Calculated properties

| compound | case | functional | remark | bond cleavage energy at 0 K [eV] |
|---|---|---|---|---|
| gas-phase dissociation SiMe3(NH2) → SiMe2(NH2) + CH3 | - | B2GP-PLYP-D3(BJ)//ωB97X-D3(BJ) | not checked against measurements | 3.80 |
| the gas-phase dissociation SiCl2 → SiCl + Cl | - | r2SCAN-D4//ωB97X-D3(BJ) | not checked against measurements | 4.43 |
| the gas-phase dissociation c-C4H7F → C4H6F (SMILES F[C]1CCC1) + H | parent molecule: fluorocyclobutane | CCSD(T)//ωB97X-D3(BJ) | not checked against measurements | 4.24 |
| the gas-phase dissociation TiCl(NH2) → Ti(NH2) + Cl | - | CCSD(T)//ωB97X-D3(BJ) | not checked against measurements | 5.17 |
| gas-phase dissociation Mg(NMe2)(OH) → Mg(OH) + NMe2 | - | r2SCAN-D4//ωB97X-D3(BJ) | not checked against measurements | 2.54 |
| the gas-phase dissociation NEt3 → CH3CHN(CH2CH3)2 + H | parent molecule: triethylamine | B2GP-PLYP-D3(BJ)//ωB97X-D3(BJ) | not checked against measurements | 3.71 |
| gas-phase dissociation RuEt(CO)2 → Ru(CO)2 + C2H5 | - | ωB97M-V//ωB97X-D3(BJ) | not checked against measurements | 2.62 |
| unimolecular gas-phase decomposition of W(PF3) to W + PF3 | - | PBE0-D3(BJ)//ωB97X-D3(BJ) | not checked against measurements; includes a large, rough spin-orbit shift; a ground state's spin is unsure | 1.01 |
| gas-phase dissociation SiH2(OMe) → SiH(OMe) + H | - | PBE0-D3(BJ)//ωB97X-D3(BJ) | not checked against measurements | 2.39 |
| gas-phase dissociation BMe2I → BMeI + CH3 | - | PBE0-D3(BJ)//ωB97X-D3(BJ) | not checked against measurements | 4.33 |
| Cl atom loss from gaseous TaCl5(PH3) to form TaCl4(PH3) | - | B2GP-PLYP-D3(BJ)//ωB97X-D3(BJ) | not checked against measurements | 3.76 |
| the gas-phase dissociation Ru(CO)2(PF3) → Ru(CO)2 + PF3 | - | B2GP-PLYP-D3(BJ)//ωB97X-D3(BJ) | not checked against measurements | 1.70 |